Calculated properties

According to r2SCAN+rVV10//rev-vdW-DF2, Al(CH3)3_ads + MoCl5_ads → Al(CH3)3Cl_ads + MoCl4_ads over Mo(321) (remark: this method puts whole depositions too far uphill) has a reaction energy with each species adsorbed separately of 0.19 eV. According to rev-vdW-DF2, CCHC(C)CHO* → CCHC(C)CO* + H* on Ru(10-11) (remark: not checked against measurements) has a reaction energy with each species adsorbed separately of 0.07 eV.